ordered W2.5Mo0.5Al [P-4m2], neutral V_Al, 32-atom host supercell; DFT-HSE06; density of states within about 0.4 eV of the Fermi energy 0.292 states/eV per atom
WFe2Ni [P4/mmm], Al_Fe, sublattice concentration 1/16; DFT-PBEsol; substitution energy E_sub -0.20 eV
wurtz-stannite AgCd2GaS4, Pt_Ag, sublattice concentration 1/4; r2SCAN+rVV10 (remark: doubtful: it includes the strain energy of another functional's geometry); substitution energy E_sub 1.72 eV
TlBr [P63/mmc], Pb_Tl, sublattice concentration 1/18; DFT-r2SCAN; cell length a 4.477 angstrom; lattice parameter c 8.408 angstrom; average distance from the dopant site to its 6 nearest neighbors 3.124 angstrom; relative change in mean atomic volume -1.594 %
beta-PbO2 [P42/mnm], (001) surface, 6.8 Å film; SCAN; valence band maximum below the vacuum level 7.09 eV
NaAgTl2F6 [R3], Br_F (2-fold site), sublattice concentration 1/18; DD-PBE0; calculated widest gap in the density of states around EF 5.149 eV; calculated E_LUMO − E_HOMO 5.149 eV
NiZrF6 [R-3]; optB88-vdW; largest atomic spin magnetic moment 1.710 Bohr magnetons
ScHf6N8 [Fm-3m], neutral V_N (5-fold site), 60-atom host supercell; WC; density of states within about 0.4 eV of the Fermi energy 0.185 states/eV per atom